Simulation summary

interstitial H near the interface of monoclinic ZrO2(001) on amorphous SiO2, 0.4 Å into the amorphous SiO2 from interface 1, bonded to 1 O at charge +1, bonded to 2 Zr at charge -1 by DFT-HSE06 (remark: one site in one model; shallow levels aren't counted; its depth differs with its charge) => stable charge state with the Fermi level at the VBM of monoclinic ZrO2 1 e, lowest-energy charge state with EF at the CBM of monoclinic ZrO2 -1 e